* monoclinic gallium oxide, Fe–Li defect pair (Fe_Ga–Li_i), charge +1, spin 5/2, on the Ga site with 6 O at a mean 2.00 Å, about C1 symmetry, nucleus: O with 2 Ga at 1.84 Å and 1 Fe at 1.95 Å, 1.95 Å from the atom with the most spin: HSE N_p↑ − N_p↓ in the atom's PAW sphere 0.087 electrons
* cubic yttrium oxide, Hf–N defect pair (HfY–NO), charge +1, spin 1/2, on the Y site with 6 O at a mean 2.28 Å, about C1 symmetry, nucleus: N with 1 Hf at 2.14 Å and 3 Y at 2.40 to 2.50 Å, part of the defect and with the most spin: HSE N_p↑ − N_p↓ in the atom's PAW sphere 0.519 electrons